Simulation summary

RhAs on 3C-SiC(110) | r2SCAN with HSE06 band edges (remark: this method failed its lab check) | Schottky barrier height for electrons 0.82 eV | Schottky barrier height for holes 1.41 eV
LaZn5 on 4H-SiC(0001) | r2SCAN with HSE06 band edges (remark: this method failed its lab check) | Schottky barrier height for electrons 1.14 eV | Schottky barrier height for holes 2.00 eV
Sc₀.₈Zr₀.₂O₁.₆/1L-WSe₂ | r2SCAN with hybrid band edges (remark: a learned potential made the glass; this method failed its lab check) | electron barrier height 1.737 eV | hole barrier height 2.249 eV
CoSi/Cd₂SeTe(001) interface | r2SCAN with HSE06 band edges (remark: this method failed a lab check: a barrier's change between two contacts on one III–V crystal; this method failed a lab check: a barrier's change between two nitrides or other such compounds on Si or Ge) | Schottky barrier height for electrons 0.08 eV | Schottky barrier height for holes 1.02 eV
NaCl-type InTe(111) deposited on trigonal CaZn₂P₂(101̄1) | r2SCAN+rVV10 with HSE06 band edges (remark: this method failed a lab check: a barrier's change between two metals on one substrate) | Schottky barrier height for electrons 1.32 eV | Schottky barrier height for holes 0.18 eV
Be/InP(100) interface | r2SCAN with HSE06 band edges (remark: this method failed a lab check: a barrier's change between two contacts on one III–V crystal; this method failed a lab check: a barrier's change between two nitrides or other such compounds on Si or Ge) | Schottky barrier height for electrons 0.08 eV | Schottky barrier height for holes 1.26 eV
MoP/Si(111) interface | r2SCAN with HSE06 band edges (remark: this method failed its lab check) | Schottky barrier height for electrons 0.57 eV | Schottky barrier height for holes 0.55 eV
amorphous Dy0.9Ta0.1O0.97N0.42 on GaN | r2SCAN with hybrid band edges (remark: a learned potential made the glass; this method failed a lab check: barrier for electrons; 4f levels left out) | electron barrier height 1.186 eV
P4/nmm HfSiS(001) on F-43m InP(110) | r2SCAN+rVV10 with HSE06 band edges (remark: this method failed a lab check: a barrier's change between two metals on one substrate) | Schottky barrier height for electrons 0.47 eV | Schottky barrier height for holes 0.91 eV
tetragonal Nb₃Si(100) deposited on orthorhombic TlF(100) | r2SCAN+rVV10 with HSE06 band edges (remark: this method failed a lab check: a barrier's change between two metals on one substrate) | Schottky barrier height for electrons 0.75 eV | Schottky barrier height for holes 2.74 eV
YAu/GaP(110) interface | r2SCAN with HSE06 band edges (remark: this method failed its lab check) | Schottky barrier height for electrons 0.97 eV | Schottky barrier height for holes 1.26 eV
CuPd(110) on CuAlO2(01−12) (delafossite structure) | r2SCAN+rVV10 with HSE06 band edges | Schottky barrier height for electrons 1.87 eV
La₃Se₄/Ge(100) interface | r2SCAN with HSE06 band edges (remark: this method failed its lab check) | Schottky barrier height for electrons 0.24 eV | Schottky barrier height for holes 0.41 eV
Pd₅B₂/3C-SiC(110) interface | r2SCAN with HSE06 band edges (remark: this method failed its lab check) | Schottky barrier height for electrons 0.51 eV | Schottky barrier height for holes 1.71 eV
MoN on AlGaN2(0001) | r2SCAN with HSE06 band edges (remark: this method failed its lab check) | Schottky barrier height for electrons 1.32 eV | Schottky barrier height for holes 2.87 eV
ZrNi/InAlP₂(001) interface | r2SCAN with HSE06 band edges (remark: this method failed its lab check) | Schottky barrier height for electrons 1.04 eV | Schottky barrier height for holes 1.19 eV
Al in place of Si at the interface of PtSi(001) on Si(001), 0.84×10¹⁴ per cm² | DFT (r2SCAN) (remark: the Fermi level reaches a band edge; an idealized interface; this method failed its lab check) | ΦBn 0.66 eV | p-type SBH 0.12 eV
ScCu₂Ga/O-terminated diamond(111) interface | r2SCAN with HSE06 band edges (remark: this method failed its lab check) | Schottky barrier height for electrons 4.28 eV | Schottky barrier height for holes 1.02 eV
1L-WSe₂ contacted by ZrN(100) | r2SCAN+rVV10 with HSE06 band edges (remark: this method failed a lab check: a barrier's change between two contacts, against spectra) | Schottky barrier height for electrons 0.238 eV | Schottky barrier height for holes 1.512 eV
1L-PdSe₂ contacted by Ti₃C₂Cl₂ | r2SCAN+rVV10 with HSE06 band edges (remark: this method failed a lab check: a barrier's change between two contacts, against spectra) | Schottky barrier height for electrons 0.909 eV | Schottky barrier height for holes 1.336 eV
Pt₃Sn(111)/orthorhombic perovskite-type LaScO₃(001) | r2SCAN+rVV10 with HSE06 band edges | Schottky barrier height for electrons 2.99 eV
TiFe on Si(110) | r2SCAN with HSE06 band edges (remark: this method failed its lab check) | Schottky barrier height for electrons 0.38 eV | Schottky barrier height for holes 0.74 eV
Cu3Au-type NbIr₃(110) deposited on cubic LaAlO₃(110) | r2SCAN+rVV10 with HSE06 band edges (remark: this method failed a lab check: a barrier's change between two metals on one substrate) | Schottky barrier height for electrons 1.20 eV | Schottky barrier height for holes 3.67 eV
Sc₃Si₅/InAs(100) interface | r2SCAN with HSE06 band edges (remark: this method failed a lab check: a barrier's change between two contacts on one III–V crystal; this method failed a lab check: a barrier's change between two nitrides or other such compounds on Si or Ge) | Schottky barrier height for electrons -0.65 eV | Schottky barrier height for holes 0.90 eV